Calculated properties

Hf3ZrO8 (I-42m); PBE (remark: doubtful); hole effective mass (harmonic mean over directions) 1.276 m₀
Ga4AlAs5 (I-4); PBEsol; hole effective mass (harmonic mean over directions) 0.102 m₀; shear modulus (VRH average) 41.17 GPa; Young's modulus (Voigt–Reuss–Hill average) 103.5 GPa
SnSSe (C2/m), sheet, 1 layer; PBEsol+D3; hole effective mass (harmonic mean over directions) 0.492 m₀
As2BGa (P-4m2, #115); LDA (remark: doubtful: the gap is so narrow that the bands may be inverted); hole effective mass (harmonic mean over directions) 0.163 m₀
N2O2WZr (Pc, #7); LAK (remark: doubtful); hole effective mass (harmonic mean over directions) 1.480 m₀
Pb4SSeSn2Te4 (Cm, #8); PBE (remark: doubtful); hole effective mass (harmonic mean over directions) 0.175 m₀
PtS2Se2Sn (P2/m, #10); LDA (remark: doubtful: the gap is so narrow that the bands may be inverted); hole effective mass (harmonic mean over directions) 0.238 m₀
N2SiZn (R3m, #160); PBEsol; hole effective mass (harmonic mean over directions) 0.582 m₀; shear modulus (VRH average) 92.98 GPa; Young's modulus (Voigt–Reuss–Hill average) 239.3 GPa; C11 336.9 GPa; C12 123.5 GPa
Ge3N8Sn3 (Pm, #6); PBEsol (remark: doubtful); hole effective mass (harmonic mean over directions) 1.595 m₀
LiNCO (Cm); PBE (remark: doubtful); hole effective mass (harmonic mean over directions) 2.224 m₀
I6Na2Re (R-3, #148); rev-vdW-DF2; hole effective mass (harmonic mean over directions) 2.034 m₀; maximum local spin moment 2.287 μB
Ga2SeTe (P3m1, #156); LDA (remark: doubtful: the gap is so narrow that the bands may be inverted); hole effective mass (harmonic mean over directions) 0.155 m₀
AgCuLi4Sb2 (R3m, #160); PBEsol; hole effective mass (harmonic mean over directions) 0.101 m₀
GaIn5Te6, ultrathin sheet; r²SCAN; hole effective mass (harmonic mean over directions) 8.485 m₀
GeLuNbO8Si (I-4m2, #119); r²SCAN; hole effective mass (harmonic mean over directions) 3.752 m₀; shear modulus (VRH average) 97.28 GPa; Young's modulus (Voigt–Reuss–Hill average) 253.7 GPa; C11 391.5 GPa; C12 74.50 GPa; C13 144.9 GPa
Pb4Hf3ZrS12 (Pm); PBE; hole effective mass (harmonic mean over directions) 0.543 m₀
SnSiO4 (C2221); PBE; hole effective mass (harmonic mean over directions) 4.204 m₀; shear modulus (VRH average) 17.37 GPa; Young's modulus (Voigt–Reuss–Hill average) 36.13 GPa; Γ-point frequency of the computational cell's topmost phonon branch 1022 cm⁻¹; isotropic Poisson ratio (VRH) 0.040; longitudinal sound speed in the polycrystalline material 3.298 km/s
CdMnTe2 (P3m1, #156); PBEsol (remark: not the ground state; doubtful: the gap is so narrow that the bands may be inverted); hole effective mass (harmonic mean over directions) 0.183 m₀
BiSbSe2Te (R3m, #160), ultrathin sheet, thickness 1 layer; rVV10; hole effective mass (harmonic mean over directions) 0.507 m₀
BaO6PbTi2 (I4mm, #107); rSCAN (remark: doubtful); hole effective mass (harmonic mean over directions) 1.157 m₀
MgZnCd3O5 (Cm); PBE+D3 (remark: doubtful: the gap is so narrow that the bands may be inverted); hole effective mass (harmonic mean over directions) 0.226 m₀
C2KLaO6 (Pmn21, #31); PBE; hole effective mass (harmonic mean over directions) 2.181 m₀
Li4NbO12Ta3 (R3, #146); PBE; hole effective mass (harmonic mean over directions) 2.774 m₀; mixing energy relative to LiTaO3 and LiNbO3 in the R3c structure 1.539 meV per atom
Hf4Se10Zr (C2/m, #12), ultrathin sheet, thickness 1 layer; rev-vdW-DF2; hole effective mass (harmonic mean over directions) 0.175 m₀